When a thin (0001)-oriented layer of BaMo$_{3}$Te$_{3}$ (~11 Å thick) is calculated with HISS, the theoretical band gap is 0.00 eV.